Within PBEsol, the (010) surface of TiVSi4 (Amm2) (6.9 Å film) is found to have a surface energy γ of 2.0 J m⁻². Within SCAN, a neutral La vacancy (VLa) in L12 LaPd3 (Pm-3m, No. 221) (32-atom cell, Pd-rich) (remark: doubtful: it includes the strain energy of another functional's geometry) is found to have an E_f of 2.3 eV. Within PBEsol, the (11-20) surface of PdNi (R-3m) (9.4 Å film) (remark: doubtful: it includes the strain energy of another functional's geometry) is found to have a surface energy γ of 2.2 J m⁻². Within HSE06+D3(BJ)-ATM, the (110) surface of Sc3InN4 (P4/mmm) (11.4 Å film) is found to have an electron affinity of 2.5 eV.